| crystal | symmetry | system | functional | WF [eV] |
|---|---|---|---|---|
| Fe4Al3Si | P-1 | (10-1) surface | r2SCAN meta-GGA | 4.1 |
| Cr3Si-type Mo3Pt | - | (110) surface | r2SCAN+rVV10 | 4.3 |
| HfNb2Mo | Fm-3m | (211) surface | r2SCAN meta-GGA | 3.8 |
| Y4As3S | I4/mmm | (100) surface | r2SCAN meta-GGA | 3.2 |